Simulation summary

formula	symmetry	system	functional	nearest-neighbor distance of Cr at the dislocation core, charge state +1 [angstrom]	Loewdin partial charge of the chromium atom at the dislocation core, for overall defect charge +1 [e]	Hirshfeld μ(Cr), core site, charge state +1 [μ_B]	core-centre distance of the minimum-energy site, charge +1 [angstrom]	excess Voronoi volume, in the undecorated dislocation core, of the lowest-energy site for defect charge +1 [%]
Si	Fd-3m, No. 227	interstitial Cr at the perfect 60° dislocation, Burgers vector 1/2⟨110⟩, line along ⟨110⟩, glide plane (111), core structure: glide set, with a 5/7 ring and its core atoms paired along the line, one defect per 15.4 Å of line	r2SCAN	2.66	0.79	4.02	1.1	2.4